Calculated properties

the reactant complex of the gas-phase reaction Al(CH3CH(CH3)O)(CH3)2 + SiF(OH)(OSiH3)2 → Al(OSiF(OSiH3)2)(CH3CH(CH3)O)(CH3) + CH4, singlet; second reactant: a molecular model of a silanol beside a fluoride; surface modeled: silica by ωB97X-D3(BJ) => H–C separation for the bond created by the reaction 3.28 Å, H-C Mayer bond order (bond formed by the reaction) 0.00
monoclinic HfO2 (P21/c), N on O's site next to Si on Hf's site, charge -1, at a 4-fold site of O, C1 symmetry, atom: the defect's Si, with 3 O and 1 N as neighbours by DFT (r2SCAN) => on-site force constant along the stiffest axis (all other atoms fixed) 37.5 eV/Å², on-site IFC (intermediate axis, other atoms fixed) 36.5 eV/Å², lowest eigenvalue of the single-atom Hessian (all other atoms frozen) 26.3 eV/Å²
rutile TiO2 with 2 Er for Ti and 1 O vacancy in 8 formula units, lowest arrangement found, stress-free, space group Imm2, the ideal rutile cell's axes a ≤ b by DFT (PBEsol) (remark: not checked against measurements) => lattice parameter along the a axis 4.735 Å, b lattice parameter 4.735 Å, lattice parameter c 3.115 Å, V/f.u. 34.74 Å3, largest cell-angle deviation Δθ_max from 90° 5.8 deg
amorphous SiO2 with 4.1 OH per nm², carrying the product of O-H* + MoCp2H2 → O-MoH(C5H5)2* + H2, H2 adsorbed, 1.45 nm² cell, gas at 10 Pa by transition-state theory on HSE06-D3(BJ)//r2SCAN+rVV10 (remark: not checked against measurements; one patch of a glass that a learned potential made; the precursor's own reaction is doubtful; the slab has a lower form) => log10 of the equilibrium fractional coverage of the molecular (non-dissociated) precursor state at 250 °C, ignoring its reactions -7.2
P21/c monoclinic phase of ZrO2 with Mg dopants at 6.25% of cation sites and charge-neutralizing O vacancies at 3.12% of sites, in-plane cell vectors of the polar phase's (001) plane scaled by -2% biaxial strain, own orientation of lowest energy, one special quasi-random Zr30Mg2O62 cell by r2SCAN+rVV10 (remark: not checked against measurements) => theoretical Eg (counting any defect levels) 4.17 eV
Er-substituted wurtzite AlN (33.3% cation-site substitution), zero stress, one Al32Er16N48 SQS supercell, best unconstrained minimum-energy path found for switching 48 f.u. by HSE06 on r2SCAN+rVV10 geometries (remark: not checked against measurements) => activation barrier for ferroelectric switching 30.7 meV per formula unit
B2 AlIr (Pm-3m, No. 221) by PBEsol + Boltzmann transport (remark: the same calculation in r2SCAN missed its lab check) => electron-phonon resistivity ρe-ph at T = 295 K 3.23 μΩ cm, electron-phonon resistivity ρe-ph at T = 373 K 4.24 μΩ cm, electron-phonon resistivity ρe-ph at T = 673 K 7.82 μΩ cm
gas-phase dissociative ionization e⁻ + Ti(CF3)(OMe)3 → Ti(CF3)(OMe)2⁺ (rearranged) + OCH3 + 2 e⁻ by r2SCAN-D4//ωB97X-D3(BJ) (remark: not checked against measurements) => thermodynamic threshold (T = 0 K) 10.02 eV
isolated neutral Ti–Kr atom pair, lowest-energy electronic solution found, vs. two non-interacting atoms by scalar-relativistic CCSD(T) (remark: not checked against measurements) => interatomic potential at 1.5 Å 20.13 eV, interatomic potential at 1.6 Å 14.05 eV, interatomic potential at 1.8 Å 6.813 eV, interatomic potential at 2 Å 3.333 eV, interatomic potential at 2.2 Å 1.715 eV, interatomic potential at 2.4 Å 0.973 eV
MoP (P-6m2), free-standing 1.43 nm thick (0001) film, 9 atomic layers, both faces Mo-terminated, 300 K, current along [11-20] by RPBE on rescaled r2SCAN geometries (remark: not checked against measurements) => ballistic conductance per unit width for a Fermi level shift of -0.2 eV 13.6 G₀/nm, ballistic conductance per unit width for a Fermi level shift of -0.1 eV 12.2 G₀/nm, ballistic conductance per unit width for a Fermi level shift of +0.1 eV 10.0 G₀/nm, ballistic conductance per unit width for a Fermi level shift of +0.2 eV 10.8 G₀/nm
Sn monovacancy in a freestanding 1T-phase SnSe2 monolayer by r2SCAN+rVV10+SOC (remark: the same atoms are lower as another defect; such values missed their lab check) => acceptor ionization energy (0/-1) 1.38 eV, (0/-1) level's depth below the conduction band minimum -0.30 eV, charge-state transition energy E(0/-1) on the absolute vacuum scale -4.92 eV
reaction Ru(cymene)(chd)* → Ru(cyclo[C(CH(CH3)2)CHCHC(CH2)CHCH])(chd)* + H* on Ru(0001) precovered with 0.6 cymene per nm², 1.59 nm² cell, chd: 1,3-cyclohexadiene, cymene: p-cymene by rev-vdW-DF2 (remark: this method missed its lab check on clean surfaces' barriers; any barrier to entering the layer is left out) => energy of the activated complex relative to the reactant in the gas phase -1.06 eV
amorphous In-Ga oxide (In:Ga = 1:1), O atom (bonded to 3 Ga at 1.83 to 1.94 Å), defect-free, quenched sample 2 by DFT (r2SCAN) (remark: such values missed their lab check; a learned potential made the glass) => ¹⁷O quadrupole coupling C_Q (eQV_zz/h) 5.43 MHz, asymmetry ηQ of the quadrupole coupling tensor 0.32
the aqueous cleavage of the Si-O bond of Si(OSiH3)2(OH)-OSiH3 (a cluster model of SiO2) by H2O2 (keeping its O-O bond), 3 further explicit waters, etchant at 1 mol/L, associative path by PBE0-D3(BJ)/SMD//B3LYP-D4 (remark: this method missed its lab check; the change with temperature is unreliable) => log10 of the pseudo-first-order Eyring rate constant per bond in s⁻¹ at 80 °C and 1 mol/L etchant -2.4
SiH2(NEt2)2 adsorbed on bare Mo(110), coverage 0.65 per nm², reacted: split into SiC8H21N2 (on Mo) and H (on Mo), 1 C-H bond opened by rev-vdW-DF2 (remark: the same calculation in r2SCAN+rVV10 missed its lab check; other products may be lower) => adsorption energy with surface reaction, referenced to the gas-phase molecule (exothermic negative) -3.59 eV
NH2/H-terminated AlN(10-10), with one NH2 per surface Al and one H per surface N, reaction N-AlMe(OiPr)* + NH3 → N-Al(NH2)(OiPr)* + CH4 (co-reactant's ligand exchange; following N-H* + AlMe2(OiPr) → N-AlMe(OiPr)* + CH4; the grafted Al is bonded to one N and one NH2 of the surface), 0.93 nm² supercell by HSE06-D3(BJ)//r2SCAN+rVV10 (remark: not checked against measurements) => pre-reaction adsorption energy, negative when bound -0.42 eV, energy of the separated products relative to the separated reactants -0.26 eV, reaction energy at the most stable site found, from separated reactants to separated products -1.05 eV, reaction energy ΔE, separated reactants → adsorbed products (before desorption) -0.52 eV, energy cost of desorbing the gaseous product from the surface 0.25 eV
Se-for-S substitution in a freestanding 1T-phase ZrS2 monolayer by r2SCAN+rVV10 (remark: not checked against measurements) => neutral formation energy referenced to solid Se and α-S 0.36 eV
gaseous Cu(NH2)(acac)⁺, singlet, cation of: (acetylacetonato)(amido)copper by ωB97X-D3(BJ) (remark: a ground state's spin is unsure) => Hirshfeld charge of the copper atom 0.72 e, Hirshfeld partial charge on the amido ligand 0.26 e, net charge on the acac moiety from Hirshfeld population analysis 0.02 e
CoSi2 (Fm-3m, No. 225), vanadium interstitial by PBEsol + defect scattering theory (remark: not checked against measurements) => Δρ0/c in the dilute limit 10.5 μΩ cm per at.%
a 3-atom Mo cluster on Cu(100), lowest flat-lying form by r2SCAN+rVV10 => smallest Mo-Mo separation within the cluster 2.26 Å, d_min to surface Cu 2.49 Å, Q_Bader of the cluster 0.76 e, total Hirshfeld spin moment of the cluster 0.0 μB, adhesion energy relative to the free cluster frozen in its supported geometry (positive = bound) 7.80 eV
oxygen interstitial (O_i) in amorphous InGaZnO4, site where it relaxes to a peroxide ion in the 0 charge state, one O coordinated to Ga at 1.95 and 2.16 Å, the other to Zn at 1.99 Å and Ga at 2.03 Å, Fermi level at the CBM, relative to ½O2 by DFT (r2SCAN) (remark: a learned potential made the glass; not checked against measurements, and a related check on crystals missed; a single hole may be bound too weakly; one site in one model; includes a lasting rearrangement of the glass) => formation energy at charge -1 0.40 eV
Ge, substitutional Re, net magnetization 1 μB (q = 0), 0 μB (q = -1) by hybrid DFT (HSE06) (remark: from an extrapolated curve; such barriers missed their lab check, and real ones can be far lower) => classical barrier for hole capture at charge state -1 (configuration-coordinate diagram) 0.02 eV
gas-phase reaction NbCl5(OMe2) → NbCl5 + Me2O by ωB97M(2)//PBE0-D3(BJ) (remark: not checked against measurements) => bond dissociation enthalpy at 298 K 79.8 kJ/mol
adsorbate-free Si(001)-(2×1), reaction Ge (second layer) + Si (top layer) → Ge (top layer) + Si (second layer) (direct exchange between the top two layers; the two bonded atoms swap places directly, with no adatom or vacancy to help), 2.36 nm² supercell by transition-state theory on r2SCAN+rVV10 (remark: not checked against measurements; a bare dimer is flat rather than buckled in some state) => decadic logarithm of the kinetic constant for passing over the barrier, k in s⁻¹, at 400 °C 1.0, decadic logarithm of the kinetic constant for passing over the barrier, k in s⁻¹, at 600 °C 3.8, decadic logarithm of the kinetic constant for passing over the barrier, k in s⁻¹, at 800 °C 5.6, decadic logarithm of the kinetic constant for passing over the barrier, k in s⁻¹, at 1000 °C 6.8